First-principles data

Formula; Symmetry; Method; Average linear CTE at 100 K [ppm/°C]; Average linear CTE at 200 K [ppm/°C]; Average linear CTE at 300 K [ppm/°C]; Average linear CTE at 400 K [ppm/°C]; Average linear CTE at 500 K [ppm/°C]; Average linear CTE at 700 K [ppm/°C]
inverse perovskite Sc3InN; -; r2SCAN meta-GGA; 4.2; 7.4; 8.7; 9.3; 9.6; 10.0
Ca2Bi; I4/mmm; r²SCAN+rVV10; 14.0; 16.7; 17.3; 17.5; 17.5; 17.6